Computed values

aqueous oxidation of the Si-C bond of SiF3-CH3 (a cluster model of a low-k organosilicate) by HO2⁻, 3 additional explicit water molecules, 1 M etchant, stepwise oxidation / DLPNO-CCSD(T)/CBS//B3LYP-D4 plus ωB97M-V/SMD solvation (remark: this method missed its lab check; no saddle was found, so a constrained structure stands in for it; in ωB97M-V/SMD it lies below a neighboring minimum, so is no barrier from that side; a structure keeps a stray imaginary mode) / ΔG‡(TS1) vs. separated reactants (Si–O formation, 25 °C): 20.7 kJ/mol
the aqueous cleavage of the Si-O bond of Si(OH)3-OSi(OH)F2 (a cluster model of SiO2) by water (helped by H3PO4), 3 further explicit waters, etchant at 1 mol/L, associative path / PBE0-D3(BJ)/SMD//B3LYP-D4 (remark: this method missed its lab check; in ωB97M-V/SMD it lies below a neighboring minimum, so is no barrier from that side) / ΔG‡(TS1) vs. separated reactants (Si–O formation, 25 °C): 38.1 kJ/mol / relative Gibbs energy of TS2 (hydrogen transfer, 25 °C, separated reactants as zero): 59.1 kJ/mol / TS3 free energy vs. free reactants (H transfer with Si-O bond rupture, 25 °C): 59.4 kJ/mol
ring opening of SiF₂O(SiH₂O), a cluster model of strained SiO₂, by HF₂⁻ in aqueous solution at the Si–O bond of SiF₂-O, extra explicit waters: 3, etchant: 1 M, mechanism: associative / ωB97M-V/C-PCM//B3LYP-D4 (remark: this method missed its lab check; no saddle was found, so a constrained structure stands in for it) / ΔG‡(TS1) vs. separated reactants (Si–O formation, 25 °C): 35.3 kJ/mol
oxidation of the Si–Ge bond in Si(OSiH₃)₃-GeH₃ (a cluster model of native-oxide-covered SiGe) by aqueous peracetic acid, 3 additional explicit water molecules, 1 M etchant, stepwise oxidation / LC-ωPBE-D3(BJ)/SMD//B3LYP-D4 (remark: this method missed its lab check; in ωB97M-V/SMD it lies below a neighboring minimum, so is no barrier from that side) / activation free energy ΔG‡ from the isolated reactants to TS1 at 25 °C (H transfer with formation of the Si-O bond): 65.4 kJ/mol
HF-assisted water attack on Si(SiH₃)₃–Cl (molecular model of halogen-etched silicon) with Si–Cl bond rupture in aqueous solution, extra explicit waters: 3, etchant: 1 M, mechanism: associative / ωB97M-V/SMD//B3LYP-D4 (remark: this method missed its lab check; the vibrations don't confirm a saddle) / ΔG‡(TS1) vs. separated reactants (Si–O formation, 25 °C): 34.6 kJ/mol
aqueous-phase H₃O⁺-mediated hydrolysis of the P–O linkage in phosphosilicate glass modeled as the PO(OH)₂-OPO(OH)₂ cluster, extra explicit waters: 3, etchant: 1 M, mechanism: associative / PBE0-D3(BJ)/SMD//B3LYP-D4 (remark: this method missed its lab check; in ωB97M-V/SMD it lies below a neighboring minimum, so is no barrier from that side; probably too high, as the hydronium must stay beside the bond) / activation free energy ΔG‡ from the isolated reactants to TS1 at 25 °C (H transfer with formation of the P-O bond): 71.2 kJ/mol
aqueous acid attack by H₃O⁺ on cluster-modeled SiO₂ (Si(OSiH₃)₃-OH) with hydrolytic Si-O bond rupture, extra explicit waters: 3, etchant: 1 M, mechanism: associative / ωB97M-V/C-PCM//B3LYP-D4 (remark: this method missed its lab check; in ωB97M-V/SMD it lies below a neighboring minimum, so is no barrier from that side; probably too high, as the hydronium must stay beside the bond) / ΔG‡(TS1) vs. separated reactants (Si–O formation, 25 °C): 72.4 kJ/mol
HF₂⁻ attack on a Si(GeH₃)F₂-GeH₃ cluster representing SiGe with Si–Ge bond rupture in aqueous medium, extra explicit waters: 3, etchant: 1 M, mechanism: associative / LC-ωPBE-D3(BJ)/SMD//B3LYP-D4 (remark: this method missed its lab check; in ωB97M-V/SMD it lies below a neighboring minimum, so is no barrier from that side) / ΔG‡(TS1) vs. separated reactants (Si–F formation, 25 °C): 24.2 kJ/mol
the aqueous cleavage of the Si-H bond of SiHF2-H by HF2⁻, 3 further explicit waters, etchant at 1 mol/L, associative path / PBE0-D3(BJ)/SMD//B3LYP-D4 (remark: this method missed its lab check; no saddle was found, so a constrained structure stands in for it; in ωB97M-V/SMD it lies below a neighboring minimum, so is no barrier from that side) / ΔG‡(TS1) vs. separated reactants (Si–F formation, 25 °C): 26.8 kJ/mol
the aqueous cleavage of the Si-Ge bond of SiH2F-GeH3 (a cluster model of SiGe) by HF2⁻, 3 further explicit waters, etchant at 1 mol/L, associative path / ωB97M-V/SMD//B3LYP-D4 (remark: this method missed its lab check; no saddle was found, so a constrained structure stands in for it) / ΔG‡(TS1) vs. separated reactants (Si–F formation, 25 °C): 29.8 kJ/mol
low-k OSG hydrolysis in water with H₃PO₄ assisting (cluster Si(CH₃)₂(OH)-OSi(OH)₃, Si-O bond broken), extra explicit waters: 3, etchant: 1 M, mechanism: associative / LC-ωPBE-D3(BJ)/SMD//B3LYP-D4 (remark: this method missed its lab check; in ωB97M-V/SMD it lies below a neighboring minimum, so is no barrier from that side) / activation free energy ΔG‡ from the isolated reactants to TS1 at 25 °C (H transfer with formation of the Si-O bond): 99.1 kJ/mol / ΔG(TS2, Si–O cleavage + H transfer) vs. separated reactants at 25 °C: 104.6 kJ/mol
aqueous reaction Si(NH₂)₂(OH)-NHSiH₃ + HF + H₃PO₄ (Si–N cleavage, silicon nitride cluster model), 3 additional explicit water molecules, 1 M preassociated etchant, associative pathway / r2SCAN-D4/SMD//B3LYP-D4 (remark: this method missed its lab check; the vibrations don't confirm a saddle) / ΔG‡(TS1) vs. separated reactants (Si–F formation, 25 °C): 5.1 kJ/mol
the aqueous oxidation of the Ge-Ge bond of Ge(GeH3)(SiH3)(OH)-GeH3 (a cluster model of SiGe) by H2O2, 3 further explicit waters, etchant at 1 mol/L, multistep oxidation / LC-ωPBE-D3(BJ)/SMD//B3LYP-D4 (remark: this method missed its lab check; in ωB97M-V/SMD it lies below a neighboring minimum, so is no barrier from that side) / ΔG(separated reactants → TS1) for Ge-O formation with 3 H transfers at 25 °C: 109.1 kJ/mol
the aqueous cleavage of the Si-Si bond of Si(SiH3)2F-SiH3 (a cluster model of silicon) by OH⁻, 3 further explicit waters, etchant at 1 mol/L, associative path / DLPNO-CCSD(T)/CBS//B3LYP-D4 plus ωB97M-V/SMD solvation (remark: this method missed its lab check; in ωB97M-V/SMD it lies below a neighboring minimum, so is no barrier from that side) / activation free energy ΔG‡ from the isolated reactants to TS1 at 25 °C (H transfer with formation of the Si-O bond): 26.9 kJ/mol
aqueous cleavage of the Ge-Ge bond of GeH2(GeH3)-GeH3 (a cluster model of germanium) by F⁻ with NH4⁺, 3 additional explicit water molecules, 1 M preassociated etchant, direct pathway without adduct formation / ωB97M-V/SMD//B3LYP-D4 (remark: this method missed its lab check; no saddle was found, so a constrained structure stands in for it) / Gibbs free energy of the first transition state (Ge-F bond formation and Ge-Ge bond cleavage) relative to the separated reactants at 25 °C: 137.8 kJ/mol / Gibbs free energy of TS2 (Ge–O bond formation) relative to the separated reactants at 25 °C: 141.5 kJ/mol
Si–O bond cleavage in Si(OH)₃-OSi(OH)₃ (a cluster model of SiO₂) by H₃PO₄ in aqueous solution, extra explicit waters: 3, etchant: 1 M, mechanism: associative / ωB97M-V/C-PCM//B3LYP-D4 (remark: this method missed its lab check; in ωB97M-V/SMD it lies below a neighboring minimum, so is no barrier from that side) / ΔG‡(TS1) vs. separated reactants (Si–O formation, 25 °C): 45.8 kJ/mol / relative Gibbs energy of TS2 (hydrogen transfer, 25 °C, separated reactants as zero): 64.6 kJ/mol / Gibbs free energy of TS3 (Si-O bond cleavage) relative to the separated reactants at 25 °C: 63.8 kJ/mol